Compound & System & Method & Remark & E_diss at 0 K [eV] \\
\hline
Rh(CO)₃(NO)⁻(g) → Rh(CO)₃(g) + NO⁻(g) & - & ωB97M-V//ωB97X-D3(BJ) & not checked against measurements; the double hybrid and the other functionals disagree & 2.56 \\
gas-phase dissociation ZrCl4(thf)⁻ → ZrCl3(thf) + Cl⁻ & thf: tetrahydrofuran & ωB97M-V//ωB97X-D3(BJ) & not checked against measurements & 2.40 \\
the gas-phase dissociation SiMe2Et⁻ → SiMeEt⁻ + CH3 & - & ωB97M-V//ωB97X-D3(BJ) & not checked against measurements & 3.17 \\
the gas-phase dissociation ReOCl2⁻ → ReOCl⁻ + Cl & - & ωB97M-V//ωB97X-D3(BJ) & not checked against measurements & 4.14 \\
the gas-phase dissociation TiMeCl2⁺ → TiMeCl⁺ + Cl & - & ωB97M-V//ωB97X-D3(BJ) & not checked against measurements & 3.68 \\
the gas-phase dissociation Zr(NH2)(NMe2)2⁻ → Zr(NH2)(NMe2)⁻ + NMe2 & - & ωB97M-V//ωB97X-D3(BJ) & not checked against measurements & 3.56 \\
gas-phase fragmentation pathway [NiI]⁻ → [I]⁻ + Ni & - & ωB97M-V//ωB97X-D3(BJ) & not checked against measurements; the double hybrid and the other functionals disagree; a ground state's spin is unsure & 1.38 \\
reaction CoCl₂Br⁺(g, rearranged) → CoCl₂(g) + Br⁺(g) & - & ωB97M-V//ωB97X-D3(BJ) & not checked against measurements & 2.62 \\
the gas-phase dissociation TiMeF2⁺ → TiMeF⁺ + F & - & ωB97M-V//ωB97X-D3(BJ) & not checked against measurements & 5.16 \\
the gas-phase dissociation ClOF⁺ → ClO⁺ + F & - & ωB97M-V//ωB97X-D3(BJ) & not checked against measurements & 1.70 \\
gas-phase dissociation PbMe4⁻ → PbMe3 + CH3⁻ & - & ωB97M-V//ωB97X-D3(BJ) & not checked against measurements; the ion is at best metastable & 2.02 \\
the gas-phase dissociation SiF2Cl2⁻ → SiFCl2 + F⁻ & - & ωB97M-V//ωB97X-D3(BJ) & not checked against measurements & 3.90 \\